Q: What does DFT-r2SCAN give for metallic rhodium (Rh) [P63/mmc]?
A: The colour CIELAB (L*) is 92, the colour CIELAB (a*) is 0.00, the colour CIELAB (b*) is 2 and the colour CIELAB (C*) is 2.

Task: estimate the r2SCAN+rVV10 result for Rb6I2BrCl2 [C2/m].
Answer: states at Fermi level with spin-orbit coupling 0.05 per eV per atom

Task: estimate the DFT-HSE06 result for InGeF3 [P21/m].
Answer: theoretical least direct gap 3.77 eV and theoretical band gap with spin-orbit coupling 3.52 eV

Task: estimate the DFT-r2SCAN result for Cu5Cs2Se4 [Cmcm].
Answer: mean Bader basin volume (Cs) 35.4 Å³, mean Bader basin volume (Cu) 13.8 Å³ and mean Bader basin volume (Se) 29.4 Å³

Q: What does r2SCAN+rVV10 give for Au3SnSb3 [P-1]?
A: The field gradient Vzz (Sn) is -9.38 ×10²¹ V/m² and the field gradient's asymmetry (Sn) is 0.37.

Q: What does r2SCAN+rVV10 give for BiSn2Ba2 [Cmmm]?
A: The absorption of a small sphere in water (400 to 700 nm) is 12 μm²/μm³ and the absorption of a small sphere in water (700 to 1350 nm) is 6.7 μm²/μm³.

Q: What does r2SCAN+U give for Ca3Fe4V6O24 [P-1]?
A: The electron density of states mass is 15 m_e, the effective density of conduction states at 300 K is 1.5e+21 per cm³, the distance to the next conduction band of its spin is 0.01 eV, the hole mass is 20 m_e, the hole density of states mass is 17 m_e and the effective density of valence states at 300 K is 1.7e+21 per cm³.

Q: What does r2SCAN+rVV10 shifted to the HSE06 gap give for C21H17ClFN3O2 [P1]?
A: The onset of direct absorption at 1 per μm is 4.44 eV, the theoretical onset above band gap is 0.03 eV, the onset of direct absorption at 10 per μm is 4.48 eV, the direct absorption at 589 nm is 0.00 per μm and the efficiency of an ideal solar cell 0.5 μm thick by direct absorption is 0.0 %.